Computed values

compound; system; theory; remark; spring constant for stretching between erbium and each of the 2 closest silicon atoms adjacent to it or to its initial position [eV/Å²]; k_stretch(Er–Si) for the 3rd–4th closest Si to Er among those adjacent to it or to its initial site [eV/Å²]
zinc blende Ge₀.₅Si₀.₅; Ge-site Er, ordered structure, charge state +1, off-center Er; r2SCAN meta-GGA; sensitive to a small gap between the defect's levels; 6.6; 5.2